First-principles data

[r2SCAN] Pd9In2Sb [P4/mmm]: a-axis lattice constant = 3.996 Å, cell length c = 12.06 Å
[r2SCAN] ordered Mg0.25Cd0.75S0.25Te0.75 [R3m, No. 160]: a-axis lattice constant = 4.500 Å, cell length c = 44.12 Å
[r2SCAN] InSb [P4_2/mnm, No. 136]: a-axis lattice constant = 7.999 Å, cell length c = 4.649 Å, D_calc = 5.283 g/cm3, nearest-neighbor distance averaged over all atoms = 2.824 Å, separation of the closest pair of atoms = 2.824 Å [measured: InSb (F-43m): density 5.76 g/cm³ (solid at its melting point)]
[r2SCAN] SrCa2Pd2 [P4/mbm, No. 127], Au on the Pd site, 1/12 substitution: a-axis lattice constant = 7.991 Å, cell length c = 4.218 Å, mean dopant–neighbour distance over the 9 closest atoms = 3.148 Å, ΔV/V (per-atom volumes) = 0.568 %